Relaxed structures from a DFT study of Ta at the Σ7 (111) twist grain boundary in fcc Cu

They can include metastable forms and reference structures, such as a clean host or a free molecule. Learned potentials proposed many of the starting structures, and made any amorphous part.

A periodic cell (Cu272Ta), relaxed in r2SCAN with the first 42 atoms held:
273
Lattice="10.0342 5.7932 0 -10.0342 5.7932 0 0.9193 1.8469 27.0566" pbc="T T T"
Cu -2.649 2.04 0.041
Cu -4.966 2.892 0.038
Cu 1.723 2.892 0.038
Cu -0.711 3.716 0.015
Cu 5.978 3.716 0.015
Cu -7.898 6.226 0.034
Cu -1.209 6.226 0.034
Cu 5.481 6.226 0.034
Cu -5.994 7.833 0.041
Cu 0.696 7.833 0.041
Cu -1.621 8.685 0.038
Cu 2.634 9.509 0.015
Cu -0.296 1.278 0.087
Cu -3.052 4.601 0.088
Cu 3.637 4.601 0.088
Cu -5.489 5.315 0.107
Cu 1.201 5.315 0.107
Cu 7.89 5.315 0.107
Cu -3.64 7.071 0.087
Cu 3.049 7.071 0.087
Cu 0.293 10.394 0.088
Cu 1.228 2.668 24.914
Cu -2.705 5.989 24.91
Cu 3.984 5.988 24.91
Cu -4.551 7.746 24.891
Cu 2.138 7.746 24.891
Cu 8.828 7.746 24.891
Cu -2.117 8.461 24.914
Cu 4.572 8.461 24.914
Cu 0.64 11.782 24.91
Cu 3.565 3.552 24.982
Cu -0.69 4.374 24.962
Cu -5.063 5.232 24.956
Cu 1.626 5.232 24.956
Cu -6.964 6.836 24.963
Cu -0.274 6.836 24.963
Cu 6.415 6.836 24.963
Cu 0.22 9.345 24.982
Cu 6.91 9.345 24.982
Cu -4.034 10.167 24.962
Cu 2.655 10.167 24.962
Cu -1.718 11.024 24.956
Cu 2.633 1.784 2.116
Cu 0.251 2.63 2.108
Cu -2.137 3.434 2.104
Cu 4.551 3.433 2.107
Cu -4.519 4.263 2.13
Cu 2.17 4.263 2.132
Cu -6.939 5.097 2.112
Cu -0.249 5.096 2.112
Cu 6.44 5.096 2.114
Cu -9.316 5.941 2.127
Cu -2.624 5.941 2.127
Cu 4.065 5.94 2.127
Cu -5.021 6.749 2.13
Cu 1.669 6.748 2.129
Cu 8.358 6.749 2.132
Cu -0.71 7.578 2.119
Cu 5.978 7.577 2.117
Cu -3.093 8.424 2.109
Cu 3.596 8.423 2.107
Cu 1.207 9.227 2.106
Cu -1.176 10.057 2.132
Cu 1.199 1.513 4.178
Cu -1.187 2.338 4.177
Cu -3.571 3.158 4.178
Cu 3.115 3.157 4.18
Cu -5.966 3.993 4.173
Cu 0.722 3.993 4.176
Cu -1.668 4.817 4.175
Cu 5.02 4.815 4.176
Cu -4.054 5.647 4.181
Cu 2.635 5.645 4.185
Cu 9.323 5.646 4.187
Cu -6.448 6.472 4.179
Cu 0.244 6.471 4.18
Cu 6.931 6.47 4.183
Cu -2.143 7.306 4.178
Cu 4.545 7.305 4.175
Cu -4.531 8.129 4.177
Cu 2.159 8.129 4.174
Cu -0.228 8.953 4.181
Cu -2.622 9.786 4.179
Cu 1.674 10.611 4.172
Cu -0.237 1.232 6.239
Cu 1.674 2.884 6.24
Cu -0.711 3.714 6.24
Cu -3.1 4.537 6.235
Cu 3.587 4.532 6.238
Cu -5.489 5.366 6.233
Cu 1.201 5.362 6.242
Cu 7.889 5.365 6.246
Cu -7.882 6.194 6.233
Cu -1.186 6.195 6.236
Cu 5.497 6.192 6.237
Cu -3.576 7.023 6.238
Cu 3.111 7.021 6.236
Cu -5.968 7.848 6.242
Cu 0.723 7.846 6.241
Cu 7.413 7.848 6.243
Cu -1.667 8.677 6.242
Cu 5.022 8.675 6.231
Cu -4.057 9.505 6.242
Cu 2.631 9.505 6.229
Cu 0.243 10.332 6.239
Cu 0.236 2.608 8.308
Cu -2.144 3.433 8.302
Cu 4.54 3.429 8.309
Cu -4.533 4.254 8.288
Cu 2.153 4.252 8.307
Cu -6.923 5.09 8.285
Cu -0.229 5.089 8.306
Cu 6.456 5.089 8.304
Cu -2.615 5.916 8.286
Cu 4.062 5.906 8.288
Cu -5.009 6.744 8.294
Cu 1.678 6.736 8.298
Cu 8.368 6.744 8.311
Cu -7.408 7.571 8.297
Cu -0.71 7.567 8.307
Cu 5.977 7.566 8.294
Cu -3.105 8.399 8.303
Cu 3.582 8.398 8.286
Cu 1.195 9.224 8.293
Cu -1.19 10.048 8.305
Cu 0.715 11.713 8.289
Cu -4.04 5.628 10.324
Cu -6.437 6.476 10.341
Cu 4.531 7.284 10.327
Cu 2.141 8.115 10.347
Cu 4.066 9.775 10.333
Cu 1.674 10.611 10.326
Cu 1.188 1.502 10.361
Cu -1.195 2.335 10.385
Cu -3.578 3.138 10.356
Cu 3.099 3.141 10.379
Cu 0.721 3.981 10.375
Cu -1.659 4.811 10.36
Cu 5.028 4.808 10.357
Cu 2.634 5.619 10.36
Cu 0.259 6.46 10.377
Cu 6.946 6.468 10.373
Cu -2.152 7.297 10.356
Cu -4.543 8.123 10.378
Cu -0.236 8.932 10.375
Cu -2.624 9.776 10.368
Cu -0.712 11.417 10.361
Cu -3.059 4.487 12.402
Cu 3.647 4.499 12.411
Cu -5.459 5.367 12.375
Cu -7.861 6.223 12.384
Cu -1.195 6.239 12.39
Cu 5.502 6.238 12.376
Cu -3.618 6.968 12.395
Cu 3.066 6.973 12.394
Cu 9.761 6.956 12.41
Cu 4.984 8.651 12.397
Cu -4.033 9.519 12.45
Cu 2.63 9.507 12.375
Cu 0.295 10.284 12.398
Cu 1.627 2.87 12.457
Cu -0.69 3.729 12.454
Cu 1.222 5.334 12.462
Cu 7.907 5.337 12.458
Cu 0.713 7.838 12.469
Cu 7.415 7.846 12.471
Cu -5.976 7.859 12.464
Cu -1.714 8.671 12.453
Ta 4.036 9.872 14.542
Cu 2.622 2.39 14.604
Cu -1.742 3.267 14.593
Cu 0.693 4.076 14.577
Cu 3.023 4.908 14.647
Cu -5.498 6.621 14.565
Cu 1.198 6.575 14.592
Cu 7.896 6.572 14.589
Cu -3.081 7.449 14.639
Cu -0.732 8.175 14.597
Cu 6.005 8.169 14.582
Cu 1.574 9.029 14.564
Cu -5.087 9.072 14.586
Cu -2.652 9.869 14.567
Cu -0.322 10.737 14.632
Cu 0.233 1.67 14.652
Cu -3.582 4.999 14.65
Cu -1.183 5.693 14.674
Cu 5.476 5.676 14.66
Cu 3.609 7.344 14.661
Cu 2.043 11.521 14.685
Cu -0.267 3 16.684
Cu 2.117 3.801 16.682
Cu -2.171 4.632 16.708
Cu 4.504 4.637 16.694
Cu -6.475 5.488 16.711
Cu 0.231 5.459 16.689
Cu 6.925 5.465 16.673
Cu -4.091 6.31 16.687
Cu 2.6 6.288 16.703
Cu 9.303 6.301 16.687
Cu -8.387 7.132 16.711
Cu -1.694 7.115 16.694
Cu 5.008 7.12 16.695
Cu 0.689 7.935 16.679
Cu 7.395 7.944 16.681
Cu -5.998 7.955 16.68
Cu -3.619 8.794 16.668
Cu 3.064 8.761 16.709
Cu -1.224 9.588 16.665
Cu 5.494 9.597 16.706
Cu 1.159 10.412 16.694
Cu 5.952 4.371 18.743
Cu 6.435 6.847 18.749
Cu -4.565 7.683 18.744
Cu 8.821 7.675 18.748
Cu -2.18 8.503 18.74
Cu 0.212 9.321 18.748
Cu -1.688 10.981 18.74
Cu 1.171 2.713 18.755
Cu -3.117 3.531 18.773
Cu 3.559 3.539 18.752
Cu -0.738 4.364 18.757
Cu -5.037 5.195 18.759
Cu 1.651 5.191 18.756
Cu -2.655 6.019 18.754
Cu 4.041 6.023 18.755
Cu -0.265 6.844 18.752
Cu -6.952 6.86 18.772
Cu 2.118 7.666 18.769
Cu 4.518 8.503 18.759
Cu 2.605 10.157 18.761
Cu 0.698 11.807 18.754
Cu -1.69 3.257 20.827
Cu 0.698 4.094 20.815
Cu -3.604 4.916 20.822
Cu 3.086 4.919 20.819
Cu -1.219 5.74 20.816
Cu 5.473 5.741 20.814
Cu -5.52 6.578 20.815
Cu 1.162 6.572 20.824
Cu 7.86 6.573 20.809
Cu -3.13 7.402 20.807
Cu 3.56 7.402 20.813
Cu 10.251 7.4 20.809
Cu -7.433 8.237 20.828
Cu -0.747 8.229 20.815
Cu 5.947 8.227 20.82
Cu -5.04 9.057 20.812
Cu 1.646 9.054 20.818
Cu -2.647 9.887 20.806
Cu 4.043 9.888 20.819
Cu -0.26 10.709 20.815
Cu 2.128 11.535 20.819
Cu -0.243 2.997 22.868
Cu 2.135 3.831 22.895
Cu -2.165 4.63 22.888
Cu 4.526 4.631 22.888
Cu 0.214 5.474 22.884
Cu 6.907 5.475 22.877
Cu -4.092 6.306 22.866
Cu 2.598 6.306 22.866
Cu -8.385 7.114 22.87
Cu -1.697 7.114 22.87
Cu 4.994 7.114 22.87
Cu -6.008 7.96 22.883
Cu 0.678 7.959 22.884
Cu 7.369 7.956 22.884
Cu -3.59 8.791 22.862
Cu 3.097 8.791 22.867
Cu -1.211 9.621 22.888
Cu 5.48 9.62 22.893
Cu 1.18 10.424 22.888
Cu 3.562 11.27 22.881
Cu -0.746 12.098 22.866

A slab (Cu272Ta), relaxed in r2SCAN with the first 42 atoms held:
273
Lattice="10.0342 5.7932 0 -10.0342 5.7932 0 0 0 37.83" pbc="T T F"
Cu -1.196 1.985 16.758
Cu 1.238 2.7 16.771
Cu -3.12 3.577 16.845
Cu 3.57 3.576 16.845
Cu -7.377 4.401 16.824
Cu -0.688 4.401 16.824
Cu 6.002 4.401 16.824
Cu -5.055 5.263 16.818
Cu 1.634 5.263 16.818
Cu 8.324 5.262 16.818
Cu -9.389 6.02 16.764
Cu -2.7 6.02 16.764
Cu 3.989 6.02 16.764
Cu -6.956 6.858 16.823
Cu -0.267 6.858 16.823
Cu 6.422 6.858 16.823
Cu -4.541 7.778 16.758
Cu 2.148 7.778 16.758
Cu -2.107 8.493 16.771
Cu 4.583 8.493 16.771
Cu 0.225 9.37 16.845
Cu -6.488 5.548 18.933
Cu 0.201 5.548 18.933
Cu 6.891 5.547 18.933
Cu -1.233 1.346 19.019
Cu -3.642 2.269 18.954
Cu 3.047 2.269 18.954
Cu 0.613 3.101 19.006
Cu -1.733 3.868 18.957
Cu 4.956 3.868 18.957
Cu -4.057 4.72 18.957
Cu 2.633 4.72 18.957
Cu -8.827 6.426 19.011
Cu -2.138 6.426 19.011
Cu 4.552 6.426 19.011
Cu -4.577 7.139 19.019
Cu 2.112 7.139 19.019
Cu -0.297 8.062 18.954
Cu -2.732 8.894 19.006
Cu 3.957 8.894 19.006
Cu 1.612 9.661 18.957
Cu -0.712 10.513 18.957
Cu 0.215 1.639 6.51
Cu -4.085 2.467 6.511
Cu 2.604 2.466 6.511
Cu -1.697 3.294 6.511
Cu 4.993 3.294 6.511
Cu -5.997 4.122 6.511
Cu 0.692 4.122 6.511
Cu -3.608 4.949 6.51
Cu 3.082 4.949 6.511
Cu -7.908 5.777 6.511
Cu -1.219 5.777 6.51
Cu 5.471 5.777 6.511
Cu -5.519 6.604 6.511
Cu 1.17 6.604 6.511
Cu 7.86 6.604 6.511
Cu -3.13 7.432 6.509
Cu 3.56 7.432 6.51
Cu -0.741 8.26 6.511
Cu 1.648 9.087 6.511
Cu -2.652 9.915 6.511
Cu -0.263 10.742 6.511
Cu -0.741 0.533 8.552
Cu 1.648 1.361 8.552
Cu -2.653 2.189 8.554
Cu -0.263 3.016 8.553
Cu -4.563 3.844 8.554
Cu 2.126 3.844 8.553
Cu -2.175 4.671 8.554
Cu 4.515 4.671 8.554
Cu -6.475 5.499 8.555
Cu 0.214 5.499 8.554
Cu 6.904 5.499 8.554
Cu -4.086 6.327 8.552
Cu 2.604 6.327 8.552
Cu -1.697 7.154 8.552
Cu 4.993 7.155 8.553
Cu -5.998 7.982 8.554
Cu 0.691 7.982 8.554
Cu -3.608 8.809 8.552
Cu 3.081 8.809 8.553
Cu -1.219 9.637 8.554
Cu 1.17 10.464 8.554
Cu -1.217 1.911 10.608
Cu 1.173 2.739 10.609
Cu -3.128 3.566 10.612
Cu 3.561 3.566 10.612
Cu -7.427 4.392 10.611
Cu -0.738 4.392 10.61
Cu 5.951 4.392 10.611
Cu -5.038 5.222 10.611
Cu 1.651 5.223 10.61
Cu 8.341 5.223 10.611
Cu -9.339 6.048 10.609
Cu -2.65 6.048 10.608
Cu 4.04 6.048 10.608
Cu -6.952 6.877 10.611
Cu -0.263 6.877 10.611
Cu 6.427 6.877 10.611
Cu -4.562 7.704 10.608
Cu 2.127 7.704 10.608
Cu -2.172 8.532 10.608
Cu 4.517 8.532 10.609
Cu 0.217 9.359 10.612
Cu 0.22 1.64 12.667
Cu -4.083 2.47 12.677
Cu 2.607 2.47 12.677
Cu -1.691 3.292 12.675
Cu 4.998 3.292 12.676
Cu -5.987 4.126 12.673
Cu 0.703 4.126 12.673
Cu -3.599 4.951 12.677
Cu 3.09 4.951 12.676
Cu -7.903 5.774 12.673
Cu -1.214 5.773 12.672
Cu 5.476 5.774 12.673
Cu -5.518 6.608 12.672
Cu 1.171 6.608 12.672
Cu 7.861 6.609 12.673
Cu -3.124 7.434 12.667
Cu 3.565 7.433 12.666
Cu -0.738 8.264 12.677
Cu 1.654 9.086 12.676
Cu -2.642 9.919 12.673
Cu -0.255 10.744 12.676
Cu -0.742 0.544 14.724
Cu 1.656 1.351 14.726
Cu -2.658 2.195 14.746
Cu -0.24 3.026 14.724
Cu -4.546 3.859 14.749
Cu 2.143 3.859 14.748
Cu -2.158 4.66 14.746
Cu 4.531 4.66 14.746
Cu -6.467 5.504 14.738
Cu 0.222 5.504 14.738
Cu 6.912 5.504 14.738
Cu -4.087 6.337 14.724
Cu 2.602 6.337 14.724
Cu -1.689 7.144 14.726
Cu 5 7.145 14.726
Cu -6.002 7.987 14.746
Cu 0.687 7.987 14.745
Cu -3.585 8.82 14.724
Cu 3.105 8.819 14.724
Cu -1.202 9.652 14.749
Cu 1.186 10.453 14.745
Cu -3.146 3.607 21.037
Cu 3.543 3.609 21.042
Cu -5.526 4.454 21.028
Cu 1.162 4.453 21.033
Cu -7.917 5.258 21.031
Cu -1.226 5.256 21.031
Cu 5.462 5.255 21.03
Cu -6.029 6.92 21.034
Cu 0.66 6.919 21.034
Cu 7.35 6.918 21.035
Cu 4.973 7.767 21.05
Cu 0.199 9.403 21.041
Cu -2.183 10.245 21.032
Cu -0.267 0.295 21.054
Cu 1.629 1.972 21.055
Cu -0.767 2.777 21.053
Cu -3.611 6.09 21.056
Cu 3.078 6.089 21.055
Cu -1.714 7.765 21.053
Cu -4.112 8.571 21.053
Cu 2.576 8.571 21.054
Cu 0.196 1.675 23.116
Cu -2.196 2.499 23.108
Cu -4.582 3.335 23.108
Cu 2.108 3.335 23.112
Cu -6.964 4.161 23.096
Cu -0.277 4.156 23.105
Cu 6.411 4.157 23.104
Cu -2.665 4.977 23.1
Cu 4.022 4.982 23.11
Cu -5.058 5.816 23.106
Cu 1.629 5.816 23.108
Cu 8.319 5.815 23.105
Cu -7.451 6.64 23.106
Cu -0.762 6.639 23.104
Cu 5.922 6.641 23.097
Cu -3.148 7.469 23.115
Cu 3.54 7.469 23.116
Cu -5.541 8.293 23.111
Cu 1.147 8.293 23.108
Cu -1.237 9.128 23.111
Cu 0.678 10.776 23.107
Cu -1.238 1.391 25.18
Cu -3.63 2.221 25.169
Cu 3.063 2.224 25.178
Cu 0.675 3.048 25.18
Cu -1.713 3.872 25.172
Cu 4.976 3.879 25.177
Cu -4.103 4.706 25.17
Cu 2.583 4.707 25.178
Cu -6.492 5.537 25.171
Cu 0.193 5.533 25.175
Cu 6.879 5.539 25.159
Cu -8.882 6.357 25.178
Cu -2.196 6.351 25.163
Cu 4.492 6.36 25.174
Cu -4.581 7.191 25.18
Cu 2.102 7.189 25.18
Cu -0.284 8.013 25.175
Cu -2.672 8.845 25.177
Cu 4.017 8.847 25.172
Cu 1.637 9.672 25.16
Cu -0.758 10.5 25.176
Cu 1.627 1.941 27.245
Cu -0.763 2.764 27.243
Cu -3.155 3.595 27.231
Cu 3.536 3.6 27.244
Cu -5.539 4.426 27.232
Cu 1.145 4.424 27.244
Cu -1.244 5.242 27.237
Cu -7.92 5.256 27.237
Cu 5.44 5.26 27.238
Cu -3.633 6.073 27.238
Cu 3.054 6.084 27.244
Cu -6.015 6.912 27.243
Cu 7.353 6.914 27.236
Cu -1.724 7.721 27.237
Cu 4.968 7.739 27.234
Cu 2.589 8.566 27.237
Cu 0.206 9.394 27.235
Cu -2.208 10.229 27.236
Cu -0.285 0.286 27.251
Cu 0.668 6.907 27.25
Cu -4.108 8.565 27.252
Cu 0.203 1.667 29.311
Cu -2.202 2.517 29.297
Cu -4.587 3.319 29.295
Cu 2.104 3.317 29.312
Cu -6.971 4.137 29.299
Cu -0.28 4.118 29.305
Cu 6.355 4.169 29.318
Cu -2.683 4.973 29.299
Cu 3.991 4.982 29.304
Cu -5.086 5.783 29.299
Cu 1.624 5.787 29.311
Cu 8.324 5.859 29.316
Cu -7.433 6.646 29.305
Cu -0.758 6.571 29.318
Cu 5.931 6.636 29.299
Cu -3.208 7.435 29.318
Cu 3.562 7.446 29.299
Cu 1.193 8.244 29.316
Cu -5.551 8.291 29.311
Cu 0.717 10.798 29.316
Ta -1.24 9.11 29.449
Cu -3.625 2.215 31.343
Cu -1.721 3.876 31.349
Cu -4.111 4.698 31.344
Cu 6.885 5.521 31.346
Cu -2.194 6.354 31.346
Cu 4.016 8.83 31.343
Cu 1.624 9.66 31.345
Cu -1.234 1.413 31.356
Cu 3.056 2.211 31.366
Cu 0.672 3.045 31.366
Cu 4.947 3.865 31.36
Cu 2.587 4.692 31.365
Cu -6.502 5.517 31.351
Cu 0.209 5.502 31.359
Cu 4.502 6.35 31.35
Cu -8.875 6.374 31.36
Cu -4.611 7.171 31.357
Cu 2.125 7.158 31.356
Cu -0.258 7.977 31.515
Cu -2.709 8.826 31.516
Cu -0.75 10.525 31.514

A slab (Cu272Ta), relaxed in r2SCAN with the first 42 atoms held:
273
Lattice="10.0342 5.7932 0 -10.0342 5.7932 0 0 0 37.83" pbc="T T F"
Cu -1.196 1.985 16.758
Cu 1.238 2.7 16.771
Cu -3.12 3.577 16.845
Cu 3.57 3.576 16.845
Cu -7.377 4.401 16.824
Cu -0.688 4.401 16.824
Cu 6.002 4.401 16.824
Cu -5.055 5.263 16.818
Cu 1.634 5.263 16.818
Cu 8.324 5.262 16.818
Cu -9.389 6.02 16.764
Cu -2.7 6.02 16.764
Cu 3.989 6.02 16.764
Cu -6.956 6.858 16.823
Cu -0.267 6.858 16.823
Cu 6.422 6.858 16.823
Cu -4.541 7.778 16.758
Cu 2.148 7.778 16.758
Cu -2.107 8.493 16.771
Cu 4.583 8.493 16.771
Cu 0.225 9.37 16.845
Cu -6.488 5.548 18.933
Cu 0.201 5.548 18.933
Cu 6.891 5.547 18.933
Cu -1.233 1.346 19.019
Cu -3.642 2.269 18.954
Cu 3.047 2.269 18.954
Cu 0.613 3.101 19.006
Cu -1.733 3.868 18.957
Cu 4.956 3.868 18.957
Cu -4.057 4.72 18.957
Cu 2.633 4.72 18.957
Cu -8.827 6.426 19.011
Cu -2.138 6.426 19.011
Cu 4.552 6.426 19.011
Cu -4.577 7.139 19.019
Cu 2.112 7.139 19.019
Cu -0.297 8.062 18.954
Cu -2.732 8.894 19.006
Cu 3.957 8.894 19.006
Cu 1.612 9.661 18.957
Cu -0.712 10.513 18.957
Cu 0.215 1.639 6.51
Cu -4.085 2.467 6.511
Cu 2.604 2.467 6.51
Cu -1.696 3.294 6.511
Cu 4.993 3.294 6.511
Cu -5.996 4.122 6.51
Cu 0.693 4.122 6.511
Cu -3.607 4.949 6.511
Cu 3.082 4.949 6.51
Cu -7.907 5.777 6.511
Cu -1.218 5.777 6.512
Cu 5.471 5.777 6.511
Cu -5.519 6.605 6.511
Cu 1.171 6.605 6.511
Cu 7.86 6.605 6.511
Cu -3.129 7.432 6.51
Cu 3.56 7.432 6.509
Cu -0.74 8.26 6.512
Cu 1.648 9.088 6.51
Cu -2.651 9.916 6.511
Cu -0.262 10.743 6.511
Cu -0.741 0.534 8.552
Cu 1.648 1.361 8.552
Cu -2.653 2.189 8.554
Cu -0.263 3.016 8.552
Cu -4.563 3.844 8.554
Cu 2.127 3.844 8.554
Cu -2.174 4.671 8.554
Cu 4.516 4.671 8.554
Cu -6.475 5.499 8.554
Cu 0.215 5.499 8.555
Cu 6.904 5.5 8.554
Cu -4.085 6.327 8.552
Cu 2.604 6.327 8.552
Cu -1.696 7.155 8.553
Cu 4.993 7.155 8.552
Cu -5.997 7.982 8.554
Cu 0.693 7.982 8.554
Cu -3.608 8.81 8.553
Cu 3.082 8.81 8.552
Cu -1.218 9.638 8.554
Cu 1.171 10.464 8.554
Cu -1.217 1.911 10.608
Cu 1.173 2.74 10.608
Cu -3.127 3.566 10.612
Cu 3.562 3.566 10.612
Cu -7.427 4.393 10.61
Cu -0.738 4.393 10.611
Cu 5.952 4.393 10.611
Cu -5.038 5.223 10.61
Cu 1.652 5.223 10.61
Cu 8.341 5.223 10.611
Cu -9.339 6.048 10.608
Cu -2.649 6.048 10.609
Cu 4.04 6.049 10.608
Cu -6.951 6.877 10.611
Cu -0.262 6.877 10.611
Cu 6.427 6.877 10.611
Cu -4.561 7.704 10.608
Cu 2.128 7.704 10.608
Cu -2.171 8.533 10.609
Cu 4.518 8.533 10.608
Cu 0.217 9.36 10.612
Cu 0.221 1.64 12.666
Cu -4.082 2.47 12.677
Cu 2.607 2.47 12.676
Cu -1.691 3.292 12.676
Cu 4.999 3.292 12.676
Cu -5.986 4.126 12.673
Cu 0.703 4.126 12.673
Cu -3.599 4.951 12.676
Cu 3.091 4.951 12.676
Cu -7.902 5.774 12.673
Cu -1.213 5.774 12.673
Cu 5.476 5.774 12.672
Cu -5.517 6.609 12.672
Cu 1.172 6.609 12.672
Cu 7.861 6.609 12.672
Cu -3.124 7.434 12.666
Cu 3.566 7.433 12.666
Cu -0.738 8.264 12.677
Cu 1.654 9.086 12.675
Cu -2.642 9.92 12.673
Cu -0.254 10.744 12.677
Cu -0.742 0.544 14.724
Cu 1.656 1.351 14.726
Cu -2.657 2.194 14.746
Cu -0.24 3.026 14.724
Cu -4.546 3.859 14.749
Cu 2.144 3.859 14.749
Cu -2.158 4.66 14.745
Cu 4.532 4.66 14.746
Cu -6.466 5.504 14.738
Cu 0.223 5.504 14.738
Cu 6.912 5.504 14.738
Cu -4.087 6.337 14.724
Cu 2.603 6.337 14.723
Cu -1.689 7.145 14.726
Cu 5.001 7.144 14.726
Cu -6.002 7.988 14.745
Cu 0.687 7.988 14.746
Cu -3.584 8.82 14.724
Cu 3.105 8.82 14.724
Cu -1.201 9.652 14.748
Cu 1.186 10.453 14.746
Cu -3.145 3.611 21.041
Cu 3.544 3.611 21.041
Cu -5.528 4.453 21.032
Cu 1.16 4.453 21.032
Cu -7.916 5.256 21.031
Cu -1.227 5.257 21.031
Cu 5.463 5.258 21.031
Cu -6.029 6.921 21.034
Cu 0.661 6.92 21.032
Cu 7.35 6.921 21.035
Cu 0.2 9.405 21.038
Cu -2.184 10.247 21.032
Cu -0.267 0.297 21.054
Cu 1.63 1.972 21.053
Cu -0.768 2.778 21.053
Cu -3.612 6.09 21.055
Cu 3.078 6.089 21.054
Cu -1.716 7.766 21.05
Cu 4.974 7.766 21.054
Cu -4.111 8.573 21.053
Cu 2.578 8.572 21.054
Cu 0.196 1.678 23.115
Cu -2.198 2.5 23.11
Cu -4.58 3.337 23.11
Cu 2.107 3.337 23.108
Cu -6.967 4.158 23.106
Cu -0.28 4.158 23.106
Cu 6.411 4.161 23.106
Cu -2.666 4.985 23.108
Cu 4.025 4.984 23.108
Cu -5.061 5.816 23.105
Cu 1.629 5.816 23.105
Cu 8.319 5.817 23.106
Cu -7.452 6.64 23.103
Cu -0.763 6.642 23.099
Cu 5.927 6.642 23.106
Cu -3.149 7.471 23.114
Cu 3.541 7.469 23.115
Cu -5.54 8.295 23.107
Cu 1.147 8.293 23.103
Cu -1.235 9.13 23.103
Cu 0.679 10.778 23.108
Cu -1.239 1.396 25.178
Cu -3.629 2.224 25.178
Cu 3.061 2.224 25.169
Cu 0.672 3.054 25.174
Cu -1.718 3.878 25.176
Cu 4.976 3.879 25.172
Cu -4.104 4.708 25.177
Cu 2.585 4.711 25.172
Cu -6.495 5.532 25.17
Cu 0.19 5.538 25.165
Cu 6.885 5.538 25.174
Cu -8.885 6.36 25.174
Cu -2.193 6.364 25.175
Cu 4.495 6.362 25.178
Cu -4.582 7.189 25.174
Cu 2.103 7.19 25.175
Cu -0.284 8.017 25.17
Cu -2.666 8.848 25.169
Cu 4.02 8.844 25.177
Cu 1.629 9.666 25.167
Cu -0.759 10.5 25.173
Cu -0.285 0.29 27.245
Cu 1.622 1.945 27.23
Cu -0.764 2.775 27.244
Cu -3.156 3.6 27.247
Cu 3.539 3.604 27.228
Cu -5.544 4.427 27.242
Cu 1.144 4.434 27.226
Cu -7.934 5.248 27.225
Cu -1.246 5.257 27.238
Cu 5.451 5.255 27.243
Cu -3.631 6.084 27.245
Cu 3.059 6.083 27.246
Cu -6.019 6.907 27.229
Cu 0.665 6.911 27.24
Cu 7.361 6.914 27.247
Cu -1.718 7.742 27.241
Cu 4.972 7.735 27.248
Cu -4.102 8.567 27.227
Cu 2.583 8.56 27.24
Cu 0.193 9.389 27.238
Cu -2.194 10.225 27.239
Cu 0.194 1.662 29.31
Cu -2.193 2.495 29.306
Cu -4.59 3.321 29.306
Cu 2.102 3.318 29.291
Cu -6.978 4.145 29.294
Cu 6.407 4.144 29.294
Cu -0.286 4.152 29.294
Cu -2.676 4.977 29.308
Cu 4.011 4.974 29.308
Cu -5.062 5.805 29.309
Cu 1.62 5.805 29.296
Cu 8.318 5.802 29.309
Cu -7.452 6.629 29.291
Cu -0.768 6.632 29.303
Cu 5.928 6.624 29.306
Cu -3.148 7.462 29.297
Cu 3.537 7.455 29.309
Cu -5.543 8.286 29.291
Cu 1.149 8.28 29.302
Cu -1.237 9.115 29.302
Cu 0.671 10.761 29.296
Cu -3.63 2.214 31.343
Cu -1.743 3.879 31.347
Cu 6.904 5.541 31.348
Cu -2.17 6.344 31.348
Cu 2.099 7.207 31.348
Cu -0.284 8.008 31.346
Cu 4.019 8.809 31.347
Cu -0.782 10.472 31.348
Cu -1.238 1.396 31.361
Ta 3.059 2.215 31.449
Cu 0.625 3.071 31.373
Cu 5.018 3.895 31.373
Cu -4.116 4.696 31.36
Cu 2.578 4.749 31.375
Cu -6.496 5.472 31.373
Cu 0.2 5.529 31.35
Cu -8.929 6.324 31.374
Cu 4.5 6.345 31.36
Cu -4.539 7.157 31.374
Cu -2.674 8.828 31.35
Cu 1.62 9.668 31.35
